Relaxed structures from a DFT study of Fe on Pt's site at the coherent twin boundary on (111) in Pt (Fm-3m)

They can include metastable forms and reference structures, such as a clean host or a free molecule. Learned potentials proposed many of the starting structures, and made any amorphous part.

A guest at one site (FePt191, net moment 12.3 μB), relaxed in r2SCAN:
192
Lattice="8.3613 -4.8274 0 0 9.6548 0 0 0 36.4897" pbc="T T T"
Pt 5.554 -3.207 2.235
Pt 1.369 -0.791 2.191
Pt 4.163 -0.789 2.229
Pt 6.964 -0.828 2.229
Pt 0 1.581 2.191
Pt 2.807 1.621 2.235
Pt 5.596 1.617 2.229
Pt 1.398 4 2.229
Pt 4.199 4.038 2.229
Pt 6.992 4.037 2.191
Pt 0 6.413 2.235
Pt 2.765 6.444 2.229
Pt 6.967 -4.023 4.482
Pt 2.787 -1.609 4.509
Pt 5.569 -1.607 4.51
Pt 1.394 0.805 4.482
Pt 4.185 0.808 4.51
Pt 6.969 0.799 4.51
Pt 0 3.218 4.509
Pt 2.792 3.22 4.51
Pt 5.574 3.218 4.509
Pt 1.393 5.627 4.51
Pt 4.176 5.635 4.51
Pt 0 8.045 4.482
Pt 4.185 -2.416 6.788
Pt 6.97 -2.416 6.775
Pt 0 0 6.76
Pt 2.784 -0.001 6.775
Pt 5.574 0 6.783
Pt 1.391 2.412 6.775
Pt 4.177 2.411 6.788
Pt 6.968 2.417 6.775
Pt 0 4.832 6.788
Pt 2.787 4.827 6.783
Pt 5.577 4.826 6.775
Pt 1.393 7.244 6.775
Pt 5.574 -3.218 9.081
Pt 1.393 -0.804 9.075
Pt 4.181 -0.805 9.084
Pt 6.968 -0.804 9.084
Pt 0 1.609 9.075
Pt 2.787 1.609 9.081
Pt 5.574 1.609 9.084
Pt 1.394 4.023 9.084
Pt 4.18 4.023 9.084
Pt 6.968 4.023 9.075
Pt 0 6.436 9.081
Pt 2.787 6.436 9.084
Pt 4.181 -2.414 11.386
Pt 6.968 -2.415 11.382
Pt 0 0 11.379
Pt 2.786 0 11.382
Pt 5.574 0 11.386
Pt 1.393 2.413 11.382
Pt 4.181 2.414 11.386
Pt 6.968 2.415 11.382
Pt 0 4.827 11.386
Pt 2.787 4.827 11.386
Pt 5.575 4.828 11.382
Pt 1.393 7.242 11.382
Pt 6.968 -4.023 13.654
Pt 2.787 -1.609 13.655
Pt 5.575 -1.609 13.656
Pt 1.393 0.804 13.654
Pt 4.18 0.804 13.656
Pt 6.968 0.805 13.656
Pt 0 3.218 13.655
Pt 2.787 3.218 13.656
Pt 5.574 3.218 13.655
Pt 1.394 5.633 13.656
Pt 4.181 5.632 13.656
Pt 0 8.046 13.654
Pt 5.574 -3.218 15.931
Pt 1.393 -0.805 15.93
Pt 4.181 -0.805 15.931
Pt 6.968 -0.805 15.931
Pt 0 1.609 15.93
Pt 2.787 1.609 15.931
Pt 5.574 1.609 15.931
Pt 1.393 4.023 15.931
Pt 4.181 4.023 15.931
Pt 6.968 4.023 15.93
Pt 0 6.437 15.931
Pt 2.787 6.437 15.931
Pt 4.181 -2.414 18.208
Pt 6.968 -2.414 18.208
Pt 0 0 18.208
Pt 2.787 0 18.208
Pt 5.574 0 18.208
Pt 1.393 2.413 18.208
Pt 4.181 2.414 18.208
Pt 6.968 2.414 18.208
Pt 0 4.827 18.208
Pt 2.787 4.827 18.208
Pt 5.574 4.827 18.208
Pt 1.393 7.241 18.208
Pt 6.968 -4.023 20.486
Pt 2.787 -1.609 20.485
Pt 5.574 -1.609 20.484
Pt 1.393 0.805 20.486
Pt 4.181 0.805 20.484
Pt 6.968 0.805 20.484
Pt 0 3.218 20.485
Pt 2.787 3.218 20.484
Pt 5.574 3.218 20.485
Pt 1.393 5.632 20.484
Pt 4.181 5.632 20.484
Pt 0 8.046 20.486
Pt 5.574 -3.218 22.76
Pt 1.393 -0.804 22.762
Pt 4.18 -0.804 22.759
Pt 6.968 -0.805 22.759
Pt 0 1.609 22.762
Pt 2.787 1.609 22.76
Pt 5.575 1.609 22.759
Pt 1.394 4.022 22.759
Pt 4.181 4.023 22.759
Pt 6.968 4.023 22.762
Pt 0 6.437 22.76
Pt 2.787 6.437 22.759
Pt 4.181 -2.414 25.03
Pt 6.968 -2.415 25.033
Pt 0 0 25.037
Pt 2.786 0 25.033
Pt 5.574 0 25.029
Pt 1.393 2.413 25.033
Pt 4.181 2.414 25.03
Pt 6.968 2.415 25.033
Pt 0 4.828 25.03
Pt 2.787 4.827 25.029
Pt 5.575 4.827 25.033
Pt 1.393 7.242 25.033
Pt 6.968 -4.023 27.34
Pt 2.787 -1.609 27.334
Pt 5.574 -1.609 27.331
Pt 1.393 0.804 27.34
Pt 4.181 0.805 27.331
Pt 6.968 0.804 27.331
Pt 0 3.218 27.334
Pt 2.787 3.218 27.331
Pt 5.574 3.218 27.334
Pt 1.394 5.632 27.331
Pt 4.18 5.632 27.331
Pt 0 8.046 27.34
Pt 4.177 -2.411 29.627
Pt 6.968 -2.417 29.641
Pt 2.784 0.001 29.641
Pt 5.574 0 29.633
Pt 1.393 2.411 29.641
Pt 4.185 2.416 29.627
Pt 6.97 2.416 29.641
Pt 0 4.823 29.627
Pt 2.787 4.827 29.633
Pt 5.577 4.828 29.641
Pt 1.391 7.243 29.641
Pt 0 0 29.655
Pt 5.574 -3.218 31.907
Pt 1.394 -0.805 31.934
Pt 4.185 -0.808 31.906
Pt 6.969 -0.799 31.906
Pt 0 1.609 31.934
Pt 2.787 1.609 31.907
Pt 5.569 1.607 31.906
Pt 1.393 4.028 31.906
Pt 4.176 4.019 31.906
Pt 6.967 4.023 31.934
Pt 0 6.436 31.907
Pt 2.792 6.435 31.906
Pt 6.992 -4.037 34.224
Pt 2.807 -1.621 34.181
Pt 5.596 -1.617 34.187
Pt 1.369 0.791 34.224
Pt 4.163 0.789 34.187
Pt 6.964 0.828 34.187
Pt 0 3.242 34.181
Pt 2.765 3.21 34.187
Pt 5.554 3.207 34.181
Pt 4.199 5.617 34.187
Pt 1.398 5.655 34.187
Pt 0 8.074 34.224
Pt 4.181 -2.414 36.453
Pt 6.988 -2.449 36.453
Fe 0 0 36.453
Pt 2.746 0 36.453
Pt 5.574 0 36.453
Pt 1.373 2.378 36.453
Pt 4.181 2.414 36.453
Pt 6.988 2.449 36.453
Pt 0 4.827 36.453
Pt 2.787 4.827 36.453
Pt 5.615 4.827 36.453
Pt 1.373 7.277 36.453
